Relaxed structures from a DFT study of interstitial Au at the 30° Shockley partial in Si (Fd-3m)

They can include metastable forms and reference structures, such as a clean host or a free molecule. Learned potentials proposed many of the starting structures, and made any amorphous part.

The defect in the perfect supercell (AuSi576, net moment 1 μB), relaxed in r2SCAN:
577
Lattice="20.0042 -18.8602 0 20.0042 18.8602 0 0 0 15.3993" pbc="T T T"
Si 20.005 -16.497 0.002
Si 22.227 -15.715 0.002
Si 22.225 -13.358 0.002
Si 15.561 -13.345 0.003
Si 17.785 -12.564 0.001
Si 24.447 -12.575 0.002
Si 11.113 -10.208 0
Si 17.783 -10.209 0.001
Si 24.441 -10.217 0.004
Si 13.336 -9.424 0.001
Si 20.006 -9.426 0
Si 26.66 -9.429 0.007
Si 13.336 -7.068 0
Si 20.005 -7.07 0
Si 26.657 -7.068 0.009
Si 8.889 -6.283 0
Si 15.559 -6.284 0
Si 22.227 -6.284 0
Si 28.876 -6.29 0.013
Si 8.89 -3.926 0
Si 15.561 -3.928 0
Si 22.231 -3.927 0.001
Si 4.442 -3.142 0
Si 11.113 -3.142 0
Si 17.784 -3.145 0
Si 24.453 -3.141 0.001
Si 31.104 -3.045 0.039
Si 4.442 -0.786 0
Si 11.114 -0.786 0
Si 17.785 -0.788 0
Si 24.453 -0.783 0.001
Si 37.788 -0.776 0.001
Si 31.102 -0.709 0.037
Si 0.002 0.005 0.002
Si 6.666 -0.002 0.001
Si 13.337 -0.003 0
Si 20.007 0 0
Si 26.675 0.006 0.002
Si 33.344 0.027 0.007
Si 6.664 2.354 0.001
Si 13.338 2.354 0.001
Si 20.007 2.357 0
Si 26.674 2.364 0.002
Si 33.343 2.38 0.007
Si 8.889 3.136 0.001
Si 15.563 3.134 0
Si 22.229 3.145 0
Si 28.893 3.158 0.004
Si 35.568 3.16 0.003
Si 8.884 5.492 0.001
Si 15.565 5.49 0.004
Si 22.228 5.503 -0.001
Si 28.893 5.514 0.001
Si 11.112 6.265 0.007
Si 17.785 6.284 0
Si 24.45 6.291 0
Si 31.117 6.295 0.001
Si 11.114 8.623 0.016
Si 17.784 8.641 0.002
Si 24.449 8.648 -0.001
Si 20.004 9.432 -0.001
Si 26.671 9.437 0
Si 13.34 11.782 0.022
Si 26.67 11.793 -0.001
Si 22.224 12.576 -0.001
Si 22.223 14.933 -0.001
Si 17.78 15.723 0.001
Si 13.369 9.399 0.051
Si 18.893 -15.712 1.926
Si 18.892 -13.355 1.926
Si 25.559 -13.361 1.926
Si 14.448 -12.563 1.927
Si 21.114 -12.571 1.927
Si 14.448 -10.207 1.926
Si 21.112 -10.214 1.927
Si 27.778 -10.22 1.926
Si 10.002 -9.424 1.925
Si 16.671 -9.425 1.926
Si 23.332 -9.428 1.929
Si 10.001 -7.067 1.924
Si 16.671 -7.069 1.925
Si 23.329 -7.071 1.93
Si 30 -7.08 1.926
Si 12.224 -6.283 1.925
Si 18.894 -6.286 1.925
Si 25.548 -6.284 1.931
Si 32.215 -6.279 1.912
Si 5.554 -3.926 1.924
Si 12.225 -3.927 1.925
Si 18.897 -3.93 1.924
Si 25.565 -3.925 1.927
Si 32.225 -3.912 1.923
Si 7.778 -3.142 1.925
Si 14.449 -3.144 1.925
Si 21.119 -3.142 1.925
Si 27.79 -3.14 1.921
Si 34.45 -3.136 1.924
Si 1.112 -0.782 1.926
Si 7.778 -0.786 1.925
Si 14.45 -0.787 1.925
Si 21.119 -0.785 1.925
Si 27.785 -0.778 1.929
Si 34.452 -0.776 1.927
Si 3.334 0.002 1.926
Si 10.002 -0.003 1.926
Si 16.674 -0.005 1.925
Si 23.341 0.002 1.926
Si 36.675 0.007 1.926
Si 3.333 2.359 1.926
Si 10.002 2.353 1.926
Si 16.675 2.351 1.925
Si 23.341 2.36 1.925
Si 29.998 2.397 1.942
Si 36.674 2.365 1.927
Si 5.556 3.143 1.926
Si 12.226 3.134 1.927
Si 18.896 3.141 1.925
Si 25.562 3.148 1.927
Si 32.228 3.161 1.931
Si 12.23 5.49 1.932
Si 18.896 5.499 1.925
Si 25.562 5.506 1.925
Si 32.229 5.515 1.929
Si 14.46 6.25 1.94
Si 7.777 6.284 1.926
Si 21.117 6.288 1.924
Si 27.782 6.297 1.927
Si 21.117 8.646 1.924
Si 27.783 8.653 1.925
Si 9.997 9.421 1.932
Si 16.68 9.431 1.928
Si 23.338 9.433 1.924
Si 16.66 11.794 1.914
Si 23.336 11.791 1.923
Si 18.887 12.577 1.92
Si 25.558 12.578 1.924
Si 18.892 14.936 1.924
Si 21.115 15.72 1.925
Si 29.993 0.05 1.953
Si 14.481 8.596 1.971
Si 13.335 -7.068 3.85
Si 26.67 -7.071 3.849
Si 8.89 -6.283 3.849
Si 15.558 -6.284 3.85
Si 8.89 -3.927 3.85
Si 15.56 -3.928 3.85
Si 35.561 -3.923 3.849
Si 4.444 -3.14 3.85
Si 11.113 -3.143 3.85
Si 17.785 -3.148 3.849
Si 17.787 -0.793 3.847
Si 20.008 -0.001 3.85
Si 20.008 2.356 3.849
Si 22.229 3.145 3.85
Si 22.23 5.502 3.849
Si 17.785 6.286 3.849
Si 24.451 6.291 3.85
Si 24.451 8.648 3.849
Si 13.338 9.43 3.85
Si 26.672 9.438 3.849
Si 13.334 11.793 3.834
Si 20.002 11.791 3.846
Si 26.671 11.794 3.848
Si 15.555 12.579 3.841
Si 22.225 12.577 3.847
Si 22.226 14.934 3.85
Si 17.78 15.721 3.849
Si 20.004 -18.857 3.85
Si 20.004 -16.499 3.851
Si 22.226 -15.715 3.851
Si 15.558 -13.353 3.851
Si 22.226 -13.357 3.85
Si 17.781 -12.569 3.851
Si 24.449 -12.572 3.85
Si 11.112 -10.207 3.851
Si 17.78 -10.212 3.851
Si 24.448 -10.215 3.851
Si 13.335 -9.424 3.851
Si 20.002 -9.428 3.852
Si 26.67 -9.429 3.851
Si 20.001 -7.071 3.852
Si 22.222 -6.285 3.853
Si 28.893 -6.285 3.85
Si 22.23 -3.927 3.851
Si 28.897 -3.925 3.85
Si 24.453 -3.14 3.851
Si 31.119 -3.136 3.855
Si 4.445 -0.783 3.85
Si 11.114 -0.787 3.85
Si 24.451 -0.783 3.853
Si 31.116 -0.774 3.855
Si 37.785 -0.781 3.85
Si 6.668 0.001 3.85
Si 13.338 -0.005 3.85
Si 26.672 0.004 3.853
Si 33.34 0.008 3.852
Si 6.668 2.358 3.85
Si 13.34 2.351 3.852
Si 26.672 2.363 3.853
Si 33.34 2.366 3.852
Si 8.891 3.142 3.85
Si 15.567 3.124 3.856
Si 35.562 3.15 3.852
Si 28.888 3.168 3.863
Si 8.892 5.499 3.85
Si 15.57 5.477 3.86
Si 28.89 5.521 3.857
Si 11.115 6.282 3.852
Si 31.116 6.298 3.853
Si 11.118 8.639 3.852
Si 17.792 8.646 3.85
Si 20.011 9.432 3.851
Si 18.892 -15.713 5.775
Si 18.892 -13.356 5.775
Si 25.561 -13.359 5.775
Si 14.446 -12.567 5.776
Si 21.115 -12.571 5.775
Si 14.446 -10.211 5.775
Si 21.114 -10.214 5.775
Si 27.784 -10.215 5.774
Si 10.001 -9.422 5.776
Si 16.668 -9.427 5.775
Si 23.337 -9.428 5.775
Si 10.001 -7.066 5.775
Si 16.667 -7.07 5.775
Si 23.337 -7.071 5.775
Si 30.007 -7.071 5.774
Si 12.224 -6.283 5.775
Si 18.889 -6.286 5.775
Si 25.561 -6.285 5.775
Si 32.229 -6.285 5.76
Si 5.556 -3.925 5.774
Si 12.225 -3.928 5.775
Si 18.896 -3.93 5.775
Si 25.564 -3.927 5.777
Si 32.228 -3.924 5.781
Si 7.779 -3.141 5.775
Si 14.448 -3.145 5.775
Si 21.118 -3.142 5.776
Si 27.787 -3.142 5.778
Si 34.45 -3.138 5.776
Si 1.11 -0.783 5.775
Si 7.78 -0.785 5.775
Si 14.45 -0.79 5.775
Si 21.118 -0.785 5.775
Si 27.785 -0.783 5.778
Si 34.45 -0.78 5.777
Si 3.333 0.002 5.775
Si 10.002 -0.001 5.775
Si 16.677 -0.016 5.773
Si 23.339 0.003 5.777
Si 30.006 0.008 5.78
Si 36.673 0.004 5.776
Si 16.682 2.335 5.772
Si 3.334 2.36 5.775
Si 10.003 2.356 5.774
Si 23.339 2.36 5.776
Si 30.005 2.367 5.778
Si 36.673 2.362 5.776
Si 5.556 3.144 5.775
Si 12.227 3.138 5.774
Si 18.897 3.14 5.773
Si 25.56 3.148 5.777
Si 32.228 3.151 5.777
Si 12.228 5.495 5.775
Si 18.899 5.499 5.772
Si 25.56 5.506 5.776
Si 32.228 5.509 5.776
Si 7.78 6.287 5.774
Si 14.45 6.281 5.771
Si 21.12 6.288 5.773
Si 27.778 6.304 5.778
Si 14.448 8.642 5.77
Si 21.125 8.645 5.773
Si 27.781 8.658 5.776
Si 10.004 9.431 5.774
Si 16.671 9.432 5.77
Si 23.344 9.434 5.774
Si 16.668 11.79 5.768
Si 23.339 11.792 5.771
Si 18.891 12.577 5.77
Si 25.56 12.579 5.773
Si 18.891 14.935 5.774
Si 21.114 15.72 5.774
Si 20.003 -18.857 7.7
Si 20.004 -16.5 7.7
Si 22.226 -15.715 7.7
Si 15.558 -13.354 7.7
Si 22.227 -13.358 7.699
Si 17.78 -12.57 7.7
Si 24.449 -12.572 7.699
Si 11.112 -10.207 7.7
Si 17.779 -10.213 7.699
Si 24.448 -10.215 7.699
Si 13.335 -9.424 7.7
Si 20.001 -9.428 7.698
Si 26.671 -9.429 7.699
Si 13.335 -7.068 7.7
Si 20.001 -7.071 7.698
Si 26.671 -7.071 7.7
Si 8.889 -6.283 7.7
Si 15.558 -6.285 7.7
Si 22.222 -6.285 7.697
Si 28.895 -6.286 7.7
Si 8.89 -3.926 7.7
Si 15.56 -3.928 7.7
Si 22.23 -3.927 7.701
Si 28.899 -3.926 7.706
Si 35.561 -3.925 7.701
Si 4.444 -3.14 7.699
Si 11.113 -3.143 7.7
Si 17.785 -3.147 7.701
Si 24.454 -3.141 7.702
Si 31.122 -3.139 7.711
Si 4.445 -0.783 7.699
Si 11.114 -0.787 7.699
Si 17.786 -0.792 7.701
Si 24.452 -0.783 7.701
Si 31.117 -0.778 7.705
Si 37.785 -0.782 7.701
Si 6.668 0.001 7.699
Si 13.337 -0.004 7.699
Si 20.007 -0.001 7.7
Si 26.674 0.004 7.702
Si 33.34 0.006 7.703
Si 6.668 2.358 7.699
Si 13.339 2.352 7.698
Si 20.008 2.357 7.699
Si 26.673 2.363 7.701
Si 33.34 2.365 7.701
Si 8.891 3.142 7.699
Si 15.568 3.121 7.688
Si 22.229 3.145 7.701
Si 35.562 3.149 7.701
Si 28.89 3.161 7.697
Si 8.892 5.5 7.699
Si 15.573 5.472 7.68
Si 22.229 5.503 7.7
Si 28.892 5.516 7.698
Si 11.115 6.283 7.698
Si 17.786 6.284 7.695
Si 24.45 6.291 7.7
Si 31.116 6.297 7.7
Si 11.118 8.639 7.696
Si 17.792 8.643 7.691
Si 24.451 8.649 7.7
Si 13.339 9.428 7.688
Si 20.012 9.432 7.693
Si 26.671 9.439 7.702
Si 13.335 11.789 7.682
Si 20.009 11.79 7.692
Si 26.67 11.795 7.7
Si 15.557 12.576 7.694
Si 22.229 12.577 7.696
Si 22.225 14.935 7.699
Si 17.78 15.72 7.7
Si 18.892 -15.713 9.624
Si 18.892 -13.356 9.624
Si 25.56 -13.361 9.624
Si 14.448 -12.564 9.624
Si 21.114 -12.572 9.623
Si 14.447 -10.208 9.624
Si 21.111 -10.215 9.623
Si 27.779 -10.219 9.624
Si 10.001 -9.424 9.626
Si 16.67 -9.425 9.624
Si 23.332 -9.429 9.621
Si 10 -7.067 9.625
Si 16.67 -7.069 9.625
Si 23.33 -7.071 9.621
Si 30.006 -7.077 9.623
Si 12.223 -6.284 9.625
Si 18.893 -6.286 9.625
Si 25.549 -6.285 9.619
Si 32.227 -6.288 9.601
Si 5.554 -3.926 9.624
Si 12.225 -3.927 9.625
Si 18.896 -3.93 9.626
Si 25.567 -3.926 9.627
Si 32.229 -3.925 9.642
Si 7.778 -3.142 9.624
Si 14.448 -3.144 9.625
Si 21.119 -3.142 9.625
Si 27.793 -3.141 9.635
Si 34.451 -3.139 9.628
Si 1.112 -0.783 9.624
Si 7.778 -0.786 9.624
Si 14.45 -0.787 9.624
Si 21.119 -0.785 9.625
Si 27.786 -0.78 9.627
Si 34.451 -0.779 9.628
Si 3.334 0.002 9.624
Si 10.002 -0.003 9.624
Si 16.673 -0.005 9.624
Si 23.341 0.002 9.626
Si 29.999 0.033 9.614
Si 36.674 0.006 9.626
Si 3.334 2.359 9.624
Si 10.002 2.353 9.623
Si 16.674 2.352 9.622
Si 23.34 2.36 9.625
Si 30.002 2.385 9.62
Si 36.674 2.364 9.625
Si 5.556 3.143 9.624
Si 12.225 3.136 9.623
Si 18.895 3.142 9.623
Si 25.562 3.148 9.626
Si 32.229 3.158 9.623
Si 12.229 5.493 9.619
Si 18.896 5.499 9.621
Si 25.561 5.506 9.625
Si 32.229 5.514 9.624
Si 14.464 6.24 9.599
Si 7.778 6.284 9.623
Si 21.117 6.289 9.623
Si 27.782 6.296 9.625
Si 14.489 8.581 9.559
Si 21.117 8.646 9.622
Si 27.783 8.653 9.625
Si 9.998 9.424 9.617
Si 16.684 9.43 9.613
Si 23.338 9.434 9.624
Si 16.677 11.792 9.616
Si 23.336 11.791 9.623
Si 18.898 12.576 9.616
Si 25.558 12.578 9.625
Si 18.891 14.935 9.625
Si 21.113 15.72 9.624
Si 20.004 -16.498 11.549
Si 22.226 -15.716 11.548
Si 22.224 -13.358 11.548
Si 15.561 -13.347 11.549
Si 17.784 -12.565 11.549
Si 24.446 -12.576 11.548
Si 17.782 -10.209 11.549
Si 24.44 -10.217 11.545
Si 20.005 -9.426 11.549
Si 26.658 -9.431 11.542
Si 13.336 -7.068 11.55
Si 20.005 -7.07 11.55
Si 26.658 -7.07 11.541
Si 8.889 -6.283 11.55
Si 15.559 -6.284 11.55
Si 22.227 -6.284 11.549
Si 28.877 -6.288 11.536
Si 8.89 -3.926 11.549
Si 15.56 -3.928 11.55
Si 4.442 -3.141 11.549
Si 11.113 -3.142 11.549
Si 17.784 -3.144 11.55
Si 31.119 -3.085 11.549
Si 4.443 -0.785 11.549
Si 11.114 -0.786 11.549
Si 17.785 -0.788 11.549
Si 31.111 -0.735 11.537
Si 0 0.003 11.548
Si 6.667 -0.001 11.549
Si 13.337 -0.003 11.549
Si 20.007 0 11.55
Si 33.345 0.023 11.55
Si 6.665 2.355 11.549
Si 13.338 2.354 11.549
Si 20.007 2.358 11.549
Si 33.343 2.377 11.548
Si 8.89 3.137 11.548
Si 15.562 3.135 11.548
Si 22.229 3.145 11.55
Si 35.567 3.158 11.549
Si 8.886 5.494 11.549
Si 15.565 5.491 11.543
Si 22.228 5.503 11.549
Si 11.114 6.269 11.548
Si 17.785 6.284 11.546
Si 24.45 6.291 11.55
Si 11.113 8.63 11.535
Si 17.785 8.641 11.543
Si 24.449 8.648 11.549
Si 13.386 9.377 11.476
Si 20.005 9.432 11.547
Si 26.671 9.437 11.55
Si 13.373 11.75 11.47
Si 20.001 11.79 11.546
Si 26.67 11.793 11.549
Si 15.567 12.57 11.541
Si 22.224 12.576 11.548
Si 22.224 14.933 11.549
Si 17.773 15.719 11.549
Si 11.113 -10.209 11.55
Si 13.336 -9.425 11.55
Si 22.231 -3.927 11.55
Si 28.912 -3.925 11.56
Si 35.552 -3.923 11.558
Si 24.454 -3.141 11.551
Si 24.453 -0.783 11.551
Si 37.786 -0.779 11.55
Si 26.675 0.005 11.552
Si 26.674 2.363 11.551
Si 28.893 3.158 11.551
Si 28.893 5.513 11.55
Si 31.117 6.295 11.55
Au 32.131 -5.934 13.358
Si 12.197 10.604 13.433
Si 18.908 -15.693 13.475
Si 25.539 -13.384 13.474
Si 18.901 -13.341 13.475
Si 14.448 -12.565 13.475
Si 21.122 -12.563 13.475
Si 27.708 -10.275 13.474
Si 14.448 -10.209 13.475
Si 21.119 -10.208 13.474
Si 29.93 -9.485 13.48
Si 10.001 -9.424 13.475
Si 16.671 -9.426 13.475
Si 23.34 -9.425 13.474
Si 10.001 -7.067 13.474
Si 16.67 -7.069 13.474
Si 23.339 -7.068 13.474
Si 29.903 -7.113 13.478
Si 12.224 -6.283 13.475
Si 18.893 -6.285 13.475
Si 25.561 -6.283 13.474
Si 5.554 -3.926 13.474
Si 12.225 -3.927 13.474
Si 18.896 -3.929 13.475
Si 25.566 -3.925 13.476
Si 32.264 -3.63 13.52
Si 7.778 -3.142 13.474
Si 14.448 -3.143 13.474
Si 21.119 -3.142 13.475
Si 27.789 -3.139 13.478
Si 34.5 -3.038 13.477
Si 1.106 -0.788 13.475
Si 7.778 -0.785 13.474
Si 14.45 -0.787 13.474
Si 21.119 -0.785 13.475
Si 27.788 -0.78 13.477
Si 34.493 -0.704 13.478
Si 3.327 -0.006 13.474
Si 10.001 -0.002 13.474
Si 16.673 -0.004 13.474
Si 23.341 0.003 13.475
Si 30.006 0.021 13.48
Si 36.706 0.052 13.476
Si 3.324 2.348 13.475
Si 10.001 2.355 13.474
Si 16.674 2.352 13.473
Si 23.34 2.36 13.475
Si 30.004 2.376 13.477
Si 36.693 2.398 13.476
Si 5.544 3.125 13.475
Si 12.225 3.136 13.474
Si 18.895 3.142 13.474
Si 25.562 3.148 13.476
Si 32.23 3.154 13.476
Si 12.228 5.494 13.477
Si 18.895 5.5 13.473
Si 25.561 5.506 13.475
Si 32.229 5.511 13.476
Si 7.752 6.244 13.475
Si 14.456 6.266 13.474
Si 21.116 6.289 13.474
Si 27.782 6.297 13.475
Si 14.46 8.625 13.475
Si 21.115 8.646 13.473
Si 27.782 8.653 13.475
Si 16.678 9.422 13.471
Si 23.337 9.433 13.474
Si 16.669 11.78 13.467
Si 23.336 11.791 13.473
Si 18.889 12.575 13.471
Si 25.558 12.577 13.474
Si 18.886 14.933 13.473
Si 21.11 15.716 13.474
Si 28.911 -3.923 15.397
Si 35.56 -3.913 15.393
Si 20.001 11.79 15.397
Si 15.548 12.581 15.377
